PBEsol on HSE06 geometries gives the B_Si–Feᵢ complex in Si (charge 0, spin 3/2, about C3v symmetry, nucleus: Si with 1 B at 2.07 Å and 3 Si at 2.39 Å, 4.33 Å from the atom with the most spin) (remark: the isotropic part lacks core polarization) an isotropic ²⁹Si hyperfine coupling a of -14.8 MHz and an axial ²⁹Si hyperfine coupling b (A∥ = a + 2b) of -1.70 MHz.